DFT results

* Na4Ti5O12 (P-3): r2SCAN electron DOS effective mass 7.9 m_e, electron effective density of states (Nc) at 300 K 5.6e+20 cm⁻³, gap to the next-higher conduction band 0.00 eV, hole effective mass m_h* 3.2 m_e, m_h* (DOS) 12 m_e, VB effective density of states at 300 K 1e+21 cm⁻³